Simulation summary

rev-vdW-DF2 gives the reaction ZrHCp2Cl* + H* → ZrCp2Cl* + H2* on Al-terminated D023-ZrAl3(110) a length of the breaking Zr-H bond in the transition state of 2.31 angstrom, a H–H distance of the newly forming bond in the transition structure of 0.94 angstrom, an absolute value of the transition-state imaginary frequency, frozen slab of 526 cm⁻¹, a Bader charge on the adsorbate in the transition state (net) of -0.59 e and a ZPVE correction to the forward barrier height of -0.08 eV.